{"formula": "Sn-decorated Σ3 (111)[1-10] STGB of BCC W", "case": "substituted for W, areal solute concentration 5.75 atoms/nm²", "xc": "r2SCAN", "shortest Sn-W distance [Å]": 2.92, "Bader charge of the Sn solute [e]": 0.04, "expansion normal to the boundary, relative to the clean one [Å]": 0.20}